DFT results

| compound | system | theory | remark | result |
|---|---|---|---|---|
| polar orthorhombic (Pca21) HfO2 with Ce on 25% of the cation sites | stress-free, one quasi-random Hf24Ce8O64 cell | r2SCAN+rVV10 | - | effective coordination number of Ce 6.8; mean bond length of Ce 2.274 Å; effective coordination number of Hf 6.7; mean bond length of Hf 2.140 Å; effective coordination number of O 3.3; mean bond length of O 2.164 Å |
| polar orthorhombic (Pca21) Hf0.5Zr0.5O2 with Ce on 6.25% of the cation sites | (111) film at +3% biaxial strain, one quasi-random Hf15Zr15Ce2O64 cell | r2SCAN+rVV10 | - | effective coordination number of Ce 6.6; mean bond length of Ce 2.277 Å; effective coordination number of Hf 6.5; mean bond length of Hf 2.145 Å; effective coordination number of Zr 6.4; mean bond length of Zr 2.153 Å |
| tetragonal (P42/nmc) Hf0.5Zr0.5O2 with Ce on 18.8% of the cation sites | stress-free, one quasi-random Hf13Zr13Ce6O64 cell | r2SCAN+rVV10 | the tetragonal cell is distorted, and is tetragonal only on average | effective coordination number of Ce 7.6; mean bond length of Ce 2.311 Å; effective coordination number of Hf 6.5; mean bond length of Hf 2.124 Å; effective coordination number of Zr 6.9; mean bond length of Zr 2.168 Å |
| polar orthorhombic (Pca21) ZrO2 with Ce on 9.38% of the cation sites | stress-free, one quasi-random Zr29Ce3O64 cell | r2SCAN+rVV10 | - | effective coordination number of Ce 6.8; mean bond length of Ce 2.269 Å; effective coordination number of Zr 6.7; mean bond length of Zr 2.149 Å; effective coordination number of O 3.4; mean bond length of O 2.156 Å |
| polar orthorhombic (Pca21) HfO2 with Ce on 6.25% of the cation sites | clamped to the polar phase's (001) plane at -3% biaxial strain, in its own lowest orientation, one quasi-random Hf30Ce2O64 cell | r2SCAN+rVV10 | - | effective coordination number of Ce 6.6; mean bond length of Ce 2.248 Å; effective coordination number of Hf 6.8; mean bond length of Hf 2.125 Å; effective coordination number of O 3.4; mean bond length of O 2.129 Å |
| polar orthorhombic (Pca21) ZrO2 with Ce on 6.25% of the cation sites | (111) film at -1% biaxial strain, one quasi-random Zr30Ce2O64 cell | r2SCAN+rVV10 | - | effective coordination number of Ce 6.7; mean bond length of Ce 2.261 Å; effective coordination number of Zr 6.8; mean bond length of Zr 2.143 Å; effective coordination number of O 3.4; mean bond length of O 2.147 Å |
| antipolar Pbca-Hf0.5Zr0.5O2 with 12.5% of the host cations replaced by cerium | stress-free, one quasi-random Hf14Zr14Ce4O64 cell | r2SCAN+rVV10 | - | effective coordination number of Ce 6.8; mean bond length of Ce 2.267 Å; effective coordination number of Hf 6.9; mean bond length of Hf 2.140 Å; effective coordination number of Zr 6.8; mean bond length of Zr 2.153 Å |
| polar orthorhombic (Pca21) HfO2 with Ce on 12.5% of the cation sites | (111) film at +2% biaxial strain, one quasi-random Hf28Ce4O64 cell | r2SCAN+rVV10 | - | effective coordination number of Ce 6.7; mean bond length of Ce 2.280 Å; effective coordination number of Hf 6.6; mean bond length of Hf 2.144 Å; effective coordination number of O 3.3; mean bond length of O 2.156 Å |
| monoclinic (P21/c) ZrO2 with Ce on 6.25% of the cation sites | stress-free, one quasi-random Zr30Ce2O64 cell | r2SCAN+rVV10 | - | effective coordination number of Ce 6.7; mean bond length of Ce 2.253 Å; effective coordination number of Zr 6.7; mean bond length of Zr 2.145 Å; effective coordination number of O 3.4; mean bond length of O 2.151 Å |
| antipolar Pbca-ZrO2 with 3.12% of the host cations replaced by cerium | stress-free, one quasi-random Zr31CeO64 cell | r2SCAN+rVV10 | - | effective coordination number of Ce 6.8; mean bond length of Ce 2.264 Å; effective coordination number of Zr 6.8; mean bond length of Zr 2.151 Å; effective coordination number of O 3.4; mean bond length of O 2.151 Å |